adsorbed O atom on the bare (110) surface of niobium, coverage of 0.81 nm⁻² by RPBE => d_min(O_ads-Nb_surf) 2.05 angstrom